Formula; Space group; Case; Theory; Remark; Result
Zr6BSi2; P-62m; -; DFT-r2SCAN; -; electron-phonon resistivity at 300 K 65.1 μΩ·cm
Ag1 In1 Zn1 Zr1; P4mm, no. 99; -; DFT-HSE06; -; θD^el 279.9 K
F6 Zn1 Zr1; R-3, no. 148; uniaxial strain ∥ [0001]: -1.6%; DFT-PBEsol; without LO-TO splitting; maximum zone-center phonon frequency (no LO-TO splitting) 655 cm^-1
As2 Ba1 Sc2; I4/mmm, no. 139; -; r2SCAN+SOC; -; enthalpy of formation -1.27 eV/atom